Calculations on Sr₅As₃H (space group P6₃/mcm, #193) with r2SCAN+rVV10 and r2SCAN yield a strongest IR peak position of 625 cm⁻¹, an intensity of the strongest IR band of 3398 km/mol, a total infrared intensity of 7047 km/mol and a maximum polar-mode LO frequency ω_LO of 663 cm⁻¹.